| formula | space group | theory | result |
|---|---|---|---|
| trigonal BiCoRbCl6 | P312 | r2SCAN+rVV10 | magnetic moment 0.3 μB per atom |
| tetragonal EuFCl | P4/nmm | HSE06 hybrid DFT | computed band gap 2.7 eV |